AsSbSeTe2, nanosheet, +6% in-plane biaxial strain; PBE; total energy per atom referenced to zero strain: 50.66 meV per atom; average in-plane stress (tensile positive): 4.196 N/m
ordered Hf0.6Zr0.4Se2 (P-3m1), (0001)-plane biaxial strain: +0.5%; PBE+D3(BJ); total energy per atom referenced to zero strain: 0.532 meV per atom; mean in-plane normal stress in the tension-positive convention: 0.685 GPa
beryllium oxide (P42/mnm), under biaxial strain of +2% in the (001) plane, other dimensions fixed; Tersoff (force field); total energy per atom referenced to zero strain: 9.688 meV per atom; mean in-plane normal stress in the tension-positive convention: 8.943 GPa
C3Si2 (R3m), (0001)-plane biaxial strain: +1.5%; MEAM (force field); total energy per atom referenced to zero strain: 5.976 meV per atom; mean in-plane normal stress in the tension-positive convention: 6.950 GPa
Ni3PtFe4 (C2/m), under biaxial strain of +1.5% in the (001) plane, other dimensions fixed; SevenNet-0 (machine-learned potential); total energy per atom referenced to zero strain: 5.507 meV per atom; mean in-plane normal stress in the tension-positive convention: 4.795 GPa
IGZO (R3m), [0001] axis strained uniaxially by -1.2%; BLYP; total energy per atom referenced to zero strain: 0.899 meV per atom; uniaxial normal stress (compression negative): -1.877 GPa
ordered Ga0.125Al0.875N (P3m1), (0001)-plane biaxial strain: -2.25%; SevenNet-l3i5 (machine-learned potential); total energy per atom referenced to zero strain: 15.65 meV per atom; mean in-plane normal stress in the tension-positive convention: -10.78 GPa
Ir2CoNi5Si8 (Pm), +2% uniaxial strain along [010]; MACE-MPA-0 (machine-learned potential); total energy per atom referenced to zero strain: 0.917 meV per atom; uniaxial normal stress (compression negative): 1.172 GPa
Al2Ga3InN6 (P3m1), (0001)-plane biaxial strain: +2.4%; PET-MAD-S 1.6 (machine-learned potential); total energy per atom referenced to zero strain: 15.75 meV per atom; mean in-plane normal stress in the tension-positive convention: 8.663 GPa
SnSi3CGe3 (Cm), [010] axis strained uniaxially by +1.5%; PBE; total energy per atom referenced to zero strain: 1.744 meV per atom; uniaxial normal stress (compression negative): 1.875 GPa
diamond (carbon), (001)-plane biaxial strain: +3.6%; PBE; total energy per atom referenced to zero strain: 48.42 meV per atom; mean in-plane normal stress in the tension-positive convention: 34.76 GPa
beta-copper(II) selenide, (001)-plane biaxial strain: +0.8%; PET-OMAD-S (machine-learned potential); total energy per atom referenced to zero strain: 1.402 meV per atom; mean in-plane normal stress in the tension-positive convention: 1.452 GPa
ordered Ge0.125Si0.875 (R3), under biaxial strain of -1.5% in the (0001) plane, other dimensions fixed; PBEsol; total energy per atom referenced to zero strain: 5.602 meV per atom; mean in-plane normal stress in the tension-positive convention: -3.343 GPa
Li2WO4 (Fd-3m), +2.4% biaxial strain in the (001) plane; optB88-vdW; total energy per atom referenced to zero strain: 3.823 meV per atom; mean in-plane normal stress in the tension-positive convention: 2.199 GPa
ordered In1.5Ga0.5O3 (R3), under biaxial strain of +1.6% in the (10-10) plane, other dimensions fixed; PBEsol; total energy per atom referenced to zero strain: 6.393 meV per atom; mean in-plane normal stress in the tension-positive convention: 5.632 GPa
ordered In0.5Ga0.5AlO3 (Cm), [100] axis strained uniaxially by -3%; PBE; total energy per atom referenced to zero strain: 1.561 meV per atom; uniaxial normal stress (compression negative): -1.089 GPa
ordered Si0.5Sn0.5 (R3m), applied [1-100]–[11-20] shear of +3.6%; PET-OMat-S (machine-learned potential); total energy per atom referenced to zero strain: 3.519 meV per atom; σ_shear: 1.142 GPa
ordered Zr0.25Ti0.75O2 (C222), [001] axis strained uniaxially by +2%; GFN1-xTB (tight binding); total energy per atom referenced to zero strain: 2.133 meV per atom; uniaxial normal stress (compression negative): 3.117 GPa
ordered CuIn0.5Ga0.5O2 (P-3m1), (0001)-plane biaxial strain: +1.2%; MACE-MPA-0 (machine-learned potential); total energy per atom referenced to zero strain: 2.483 meV per atom; mean in-plane normal stress in the tension-positive convention: 2.524 GPa
β-quartz silica, under biaxial strain of +1.6% in the (10-10) plane, other dimensions fixed; MACE-MPA-0 (machine-learned potential); total energy per atom referenced to zero strain: 7.031 meV per atom; mean in-plane normal stress in the tension-positive convention: 4.903 GPa
Ni3Co2Si10 (R-3m), (0001)-plane biaxial strain: -0.8%; MACE-MPA-0 (machine-learned potential); total energy per atom referenced to zero strain: 1.640 meV per atom; mean in-plane normal stress in the tension-positive convention: -2.496 GPa
wurtzite GaN (P63mc), -0.5% biaxial strain in the (0001) plane; rSCAN; total energy per atom referenced to zero strain: 0.968 meV per atom; mean in-plane normal stress in the tension-positive convention: -2.338 GPa
osbornite (titanium nitride), [001] axis strained uniaxially by +0.8%; GFN1-xTB (tight binding); total energy per atom referenced to zero strain: 0.581 meV per atom; uniaxial normal stress (compression negative): 2.079 GPa
Al2GaP3 (P3m1), (0001)-plane biaxial strain: -1.6%; PET-OMat-S+D3(BJ) (machine-learned potential); total energy per atom referenced to zero strain: 6.405 meV per atom; mean in-plane normal stress in the tension-positive convention: -3.219 GPa